Simulation summary

According to HSE06, Al_Si-F_O in hafnon (hafnium silicate) (charge +1, spin 1/2, about C1 symmetry, nucleus: O with 1 Si at 1.63 Å and 2 Hf at 2.13 to 2.27 Å, 2.77 Å from the atom with the most spin) has a spin-up minus spin-down p occupation in the atom's PAW sphere of 0.023 electrons.

According to transition-state theory on HSE06-D3(BJ)//r2SCAN+rVV10, the reaction N-InMe(NH2)* + NH3 → N-In(NH2)2* + CH4 (co-reactant's ligand exchange; following N-H* + InMe3 → N-InMe2* + CH4 and then N-InMe2* + NH3 → N-InMe(NH2)* + CH4; the grafted In is bonded to one N and two NH2 of the surface) on NH₂/NH-terminated β-Si₃N₄(0001) (6.0 and 6.0 nm⁻², respectively) (calculated in a cell of 1.50 square nanometers) (remark: r2SCAN+rVV10 missed its lab check on barriers) has a log10 reaction rate (s⁻¹ per free site, from the gas, 1 Torr, 100 °C) of -13.4, a log10 reaction rate (s⁻¹ per free site, from the gas, 1 Torr, 200 °C) of -10.1, a log10 reaction rate (s⁻¹ per free site, from the gas, 1 Torr, 300 °C) of -7.9, a log10 reaction rate (s⁻¹ per free site, from the gas, 1 Torr, 400 °C) of -6.3, a log10 of the rate constant (s⁻¹) for reaction from the adsorbed state at 100 °C of -7.9 and a log10 of the rate constant (s⁻¹) for reaction from the adsorbed state at 200 °C of -3.6.

According to ωB97M-V//ωB97X-D3(BJ), gaseous MgCp(NH3) (name: ammine(cyclopentadienyl)magnesium) (remark: not checked against measurements) has an EA (adiabatic, anion made up of loosely associated fragments) of 0.89 eV.

At the HISS level, C interstitial near the amorphous HfO₂/amorphous InGaZn₄O₇ interface (4.5 Å into the amorphous InGaZn4O7 from interface 2, bonded to 3 O at charge +4, bonded to 1 Ga + 2 O at charge +2) (remark: one site in one model; includes a wider rearrangement of the stack; the defect moves or rebonds away from this site; not converged with the cell's size; the same calculation in HSE06 missed its lab check) shows a spacing of the (q/q−1) and (q+1/q) charge transition levels, U_eff = ε(q/q−1) − ε(q+1/q), at q = +3 of -0.78 eV.

At the HSE06-D3(BJ) on r2SCAN+rVV10 geometries level, a heterobilayer of antiparallel GaSe-type AlSe stacked on SnS₂ in the AbC AccA configuration (stacking listed bottom to top, anions in uppercase, layers strained to a common in-plane lattice constant) (remark: not checked against measurements) shows a potential step (top vacuum minus bottom vacuum) of 66.6 mV.

At the HSE06 on r2SCAN+rVV10 geometries level, polar orthorhombic (Pca21) HfO₂ with Al on 6.25% of the cation sites and Ta on 6.25% of the cation sites ((001)-oriented film at -2% epitaxial strain, biaxial, one Hf₂₈Al₂Ta₂O₆₄ special quasirandom structure, uniform switching in which polar layers become spacers and vice versa) (remark: not checked against measurements) shows a ferroelectric switching energy barrier of 84.5 meV per formula unit.

At the r2SCAN level, a Brᵢ center in orthorhombic titanium monosilicide (TiSi) (space group Pnma) (competing low-energy geometry, Br_Si plus the kicked-out Si in an off-lattice position, Br coordination: 5 Ti + 2 Si, d(Br–nearest ideal Si site) = 0.59 Å) (remark: not checked against measurements; the lowest interstitial has a host atom off its site, which may take a high barrier to reach; the small cell strains the interstitial, raising its energy) shows an E − E_ref (no ZPE, ref. = most stable site in r2SCAN, with Br adjacent to 5 Ti + 2 Si and host Si moved off-lattice) of 0.05 eV.

According to ωB97M-V//ωB97X-D3(BJ), WBr₅ + CH₃OH → W(CH₃O)Br₄ + HBr (gas-phase protonolysis) (remark: this method missed its lab check on transition metals' reaction enthalpies; strong spin-orbit coupling is left out) has an enthalpy change of the reaction at 298 K of -51.4 kJ/mol, a molar Gibbs energy change on reaction at 100 °C and a pressure of 1 bar of -47.8 kJ/mol, a molar Gibbs energy change on reaction at 200 °C and a pressure of 1 bar of -46.7 kJ/mol, a molar Gibbs energy change on reaction at 300 °C and a pressure of 1 bar of -45.6 kJ/mol and a molar Gibbs energy change on reaction at 400 °C and a pressure of 1 bar of -44.6 kJ/mol.

At the PBEsol level, the band of the symmetric C-H stretch of CH3 bonded to Si (3 modes per cell) at the reacting site before the step O-SiMe3* + SiCl4 → O-SiCl3* + SiMe3Cl (earlier: SiMe3(NMe2) binds at O-H and loses NMe2 as HNMe2) on OH-terminated α-cristobalite SiO₂(101) with 4.9 single Si-OH groups per nm² (cell covering 1.6 square nanometres) (remark: not checked against measurements) shows an infrared intensity I⊥ (per cell, field perpendicular to the surface plane) of 1.6 km/mol.

According to PBEsol on r2SCAN+rVV10 geometries, a shorted capacitor of wurtzite Al0.67Sc0.33N (0001) between Ru(0001) electrodes (8 cation planes thick, ordered alloy with zigzag chains of the rarer cation, hcp Ru strained to fit the film, abrupt single-domain model, with 1/3 N added for each outermost cation at its top interface, polarized toward the top interface) (remark: the same calculation in HSE06 missed its lab check) has a Schottky barrier for electrons ΦBn (P away from the contact) of 1.11 eV, an electron Schottky barrier height with polarization pointing toward the interface of 1.60 eV, a hole Schottky barrier height with polarization pointing away from the interface of 1.73 eV and a hole barrier height for polarization directed toward the interface of 1.24 eV.

At the r2SCAN level, an O atom (bonded to 1 In and 2 Ga; 3.04 Å from the defect) at an O vacancy holding one H (charge -1; as H on metal; the missing O was bonded to 1 In and 2 Ga; nearest metals Ga at 1.8 Å, Ga at 2.0 Å, In at 2.4 Å, Ga at 2.8 Å and In at 3.1 Å) in amorphous indium gallium oxide with an atomic In:Ga ratio of 2:1 (remark: such values missed their lab check; a learned potential made the glass; it may ionize in a larger cell; metals trap two of the electrons, and in HSE06 such forms are almost never as stable as charge +1) shows a ¹⁷O NMR quadrupolar coupling parameter C_Q of 5.15 MHz and a quadrupolar asymmetry of 0.54.

According to HSE06 on r2SCAN geometries, an O atom (bonded to 2 In, 1 Ga and 1 Zn at 1.85 to 2.39 Å) in amorphous 4:1:1 indium-gallium-zinc oxide (sample 5, generated by quenching, no defect introduced) (remark: such values missed their lab check; a learned potential made the glass) has a ¹⁷O NMR quadrupolar coupling parameter C_Q of 4.15 MHz.

According to RPBE, Ni_W-V_W in bcc tungsten (lowest-energy structure on the migration pathway) (remark: the same calculation in PBEsol missed its lab check) has a lowest eigenvalue of the elastic dipole tensor (positive for lattice expansion) of -17.1 eV, an intermediate principal elastic dipole component (sign convention: positive = expansive) of -16.8 eV and a largest principal value of the elastic dipole tensor (positive for lattice expansion) of -16.8 eV.

According to rev-vdW-DF2, the band of the O-H stretch of weakly hydrogen-bonded OH bonded to Hf (one mode per cell) at the reacting site after the step O-H* + RuCp2 → O-Ru(C5H5)* + CpH on hydroxylated (-111)-oriented monoclinic HfO₂ surface with 2.3 × 10¹⁴ terminal and 2.3 × 10¹⁴ bridging OH per cm² (cell covering 1.3 square nanometres) (remark: such values missed their lab check in r2SCAN+rVV10; the product may have lower forms) has a harm. freq. of 3640 cm⁻¹.

According to r2SCAN ΔSCF on r2SCAN+rVV10 geometries, a surface O atom (bonded to 2 H and Al; donating 2 H bonds to O; level with the adsorbate-free surface's top heavy atom; O-Al 1.82 Å) beside reacted acetic acid (split into C2H3O2 (on Al) and H (on O)) on AlN(0001) with OH (θ = 3/4) and H₂O (θ = 1/4) coadsorbed on separate top-layer Al atoms (at a coverage of 1.00/nm²) (remark: its lab check passed, but had no case like this; the slab has an unscreened polarization field; the surface is metastable, as it has a lower form; the slab's own field lowers the top's lines by roughly 0.55 eV against the substrate's; other products may be lower) has a BE(O 1s) relative to E_vac of the surface prior to adsorption (single-line experimental calibration) of 537.88 eV.

At the HSE06 level, an Au_Ge center in diamond-cubic germanium (most favourable atomic arrangement for each defect charge) (remark: the spin is unsure) shows a lowest eigenvalue of the elastic dipole tensor in charge state +1, with the Fermi level at the VBM (positive for lattice expansion) of -2.4 eV, a second-largest principal value of the elastic dipole tensor Pij at q = +1 with the Fermi level at the valence band edge (positive sign for expansion) of -2.4 eV and an elastic dipole tensor, max. principal value (q = +1, EF at VBM, > 0 for expansion) of 10.1 eV.

At the r2SCAN+rVV10 level, the band of the C-C stretch of CH3 bonded to C (mixed with the O-C stretch of CH2 bonded to C and O; the higher in wavenumber of 2 such; one mode per cell) at the reacting site after the step O-H* + Si(OEt)4 → O-Si(OEt)3* + EtOH on OH-terminated amorphous InGaZnO₄ (6.9 OH nm⁻²) (cell covering 1.2 square nanometres) (remark: one small patch, and a learned potential made the glass; the product may have lower forms) shows an avg. bond length (stretching bonds) of 1.515 Å, a Cartesian spring constant between the bonded atoms along the internuclear axis of 19.1 eV/Å² and a relative weight of the specified vibration in the band of 40 %.

At the ωB97M-V/SMD//B3LYP-D4 level, the aqueous cleavage of the Si-Ge bond of Si(OH)2F-GeH3 (a cluster model of SiGe) by HF (3 further explicit waters, etchant at 1 mol/L, associative path) (remark: this method missed its lab check; in ωB97M-V/SMD it lies below a neighboring minimum, so is no barrier from that side) shows a Gibbs free energy of TS3 (2 H transfers) relative to the separated reactants at 25 °C of 44.9 kJ/mol.

According to r2SCAN+rVV10, the etch step (*Si)GeF3 + HF(g) → *SiH + GeF4(g) (HF breaking the last Ge-Si back bond; once the site has reacted with 2 HF) on H-covered Si₀.₅Ge₀.₅(100) surface (2×1, 1 H on each dimer atom) (at the germanium atom originally bound to fluorine at 1.73, 1.75 and 1.75 Å and to silicon at 2.39 Å, with the 2.39 Å bond being cleaved, 1.22 nm² slab model) (remark: may include the relief of strain in an etched pit; one random arrangement of the alloy) has a final-state length of the newly formed Si–H bond of 1.49 Å.

According to RPBE//rev-vdW-DF2, the decomposition of CH₃CH₂I* to CH₃CHI* + H* on the (110) surface of molybdenum precovered with ethylbenzene at 1.7 molecules per square nanometer (1.75 nm² cell, PhEt: ethylbenzene) (remark: the barrier may be far too high, as the path may not begin at the reactant's lowest pose; the layer rearranges into a higher form than its reference, and a lower one may exist; the search may have missed a lower arrangement of the layer; the path may rise further; only an estimate, as no saddle converged; further bonds break past the saddle; the top lies below the separated reactants or products) has an activation energy from the adsorbed reactant of 0.90 eV.

According to HSE06 on r2SCAN geometries, a Zn atom (bonded to 4 O at 1.88 to 2.09 Å) in amorphous indium zinc oxide with an atomic In:Zn ratio of 1:5 (sample 5, generated by quenching, no defect introduced) (remark: such values missed their lab check; a learned potential made the glass) has a ⁶⁷Zn quadrupole coupling constant (C_Q) of -25.6 MHz.

According to RPBE//rev-vdW-DF2, the dissociation of adsorbed Al(CH₃CH(CH₂)CH₃)2Cl into adsorbed Al(CH₃CH(CH₂)CH₃)2 and Cl on Al-terminated NiAl(100) (remark: this method puts whole depositions too far uphill) has a ΔE_rxn (species adsorbed separately) of -0.35 eV.

At the ωB97M-V/C-PCM//B3LYP-D4 level, the aqueous oxidation of the Al-Sb bond of AlCl2(H2O)-SbH2 (a cluster model of AlSb) by H2O2 (3 further explicit waters, etchant at 1 mol/L, multistep oxidation) (remark: this method missed its lab check; the metal has fewer neighbors than in many solids, so may react far more easily than its film; the metal may hold too few waters; ωB97M-V's barriers on metals are below measured ones) shows a Δ‡G at 25 °C (greatest increase from the reactants or any preceding local minimum) of 34.1 kJ/mol and a log10 of the Eyring rate constant per bond (s⁻¹) at 25 °C and 1 M etchant of 6.8.

According to PW6B95-D3(BJ)//ωB97X-D3(BJ), the gas-phase protolysis NbCp(CO)4 + HI → NbI(CO)4 + CpH (remark: the same calculation in ωB97M-V missed its lab check on transition metals' reaction enthalpies) has an enthalpy change of the reaction at 298 K of 104.7 kJ/mol.

At the r2SCAN ΔSCF on r2SCAN+rVV10 geometries level, an N atom (bonded to H and 2 C, and to Ta of the surface) of intact adsorbed pyrrole on bare cubic TaN(100), distorted (coverage 0.65 per nm²) (remark: not checked against measurements; the thin slab distorts; the surface is metastable, as it has a lower form; the slab is probably too thin, so it may be 0.4 eV off) shows a core-level N 1s binding-energy shift (relative to N bonded to H and 2 C in gaseous pyrrole, after adding the adsorbate-free surface's work function) of -2.88 eV, an initial-state part of the N 1s shift (relative to N bonded to H and 2 C in gaseous pyrrole, after adding the adsorbate-free surface's work function) of -0.08 eV and a final-state (screening) part of the N 1s shift (relative to N bonded to H and 2 C in gaseous pyrrole, after adding the adsorbate-free surface's work function) of -2.80 eV.

According to rev-vdW-DF2 with spin-orbit coupling, a bilayer of WSiGeN4 (N-Ge-N-W-N-Si-N from the bottom) on WSiGeN4 (N-Si-N-W-N-Ge-N from the bottom) in AbBcBbA BcCaCcB stacking (stacking listed bottom to top, anions in uppercase) (remark: not checked against measurements) has a ⟨φ⟩_top − ⟨φ⟩_bottom (layer averages of the electrostatic potential at the atoms) of 80.3 mV.

At the RPBE//rev-vdW-DF2 level, the reaction CH3CH(CH3)CH3* → CH3CH(CH2)CH3* + H* on Al-terminated Ni2Al3(10-11) (remark: not checked against measurements) shows a ΔE_rxn (species adsorbed separately) of -0.18 eV.

At the HSE06 level, interstitial H at the interface between SiO₂ and Si₀.₇₅Ge₀.₂₅(110) strained to the Si lattice (depth of 1.3 Å in amorphous SiO₂ from interface 1, 1 O neighbor(s) in charge state +1, 1 Si neighbor(s) in charge state -1) (remark: one site in one model; its rebonding leaves an atom further out short of a bond; this method missed its lab check; includes rebonding) shows a ΔQ (+1/-1) of 7.3 amu^½ Å.

At the TASK level, an interstitial H defect in the near-interface region of an amorphous SiO₂/monolayer MoS₂ stack (depth 0.4 Å in 1L-MoS₂ (from interface 2), 1 O neighbours at q = +1, 1 S neighbours at q = -1) (remark: one site in one model; a metastable level in HSE06; the same calculation in HSE06 missed its lab check) shows an ε(0/-1) − E_VBM (monolayer MoS₂) of 1.75 eV.

According to HSE06, Ca_Ga-Ti_Ga in beta-gallium(III) oxide (charge +1, spin 1/2, on the Ga site with 6 O at a mean 2.00 Å and the Ga site with 6 O at a mean 2.00 Å, about C1 symmetry, nucleus: O with 2 Ga at 1.91 to 2.07 Å and 1 Ca at 2.30 Å, with the most spin) has a smallest-magnitude principal value of the ¹⁷O hyperfine tensor of 69.2 MHz, a principal component of A(¹⁷O) with the second-largest magnitude of 72.2 MHz, a principal component of A(¹⁷O) with the largest absolute value of -307 MHz and an A_iso^core(¹⁷O) of 107 MHz.

According to r2SCAN+rVV10, a single Co adatom on Cu(111) with Ta in a quarter of its top layer (remark: this method missed its lab check on metal adatoms; the adatom is metastable, as it's lower once it enters or rearranges the surface; functionals disagree on its spin; the added element's arrangement is assumed) has an Eb of the adatom relative to the free atom (negative = bound) of -3.524 eV.

At the B3LYP-D4/C-PCM level, the second transition state in the aqueous cleavage of the Si-O bond of Si(OH)2F-OSiH3 (a cluster model of SiO2) by OH⁻ (4 further explicit waters, etchant at 1 mol/L, associative path; at this point: Si-O breaks) shows a r(Si–O_leaving) of 2.408 Å and an imaginary frequency magnitude of 84 cm⁻¹.